Computed values

Compound; Space group; Method; Remark; Mixing energy relative to Pb3SnS4 and Pb3SnTe4 in the R-3m structure [meV atom⁻¹]
monoclinic Pb6Sn2Te5S3; Cm; LDA; doubtful: it includes the strain energy of another functional's geometry; 62.97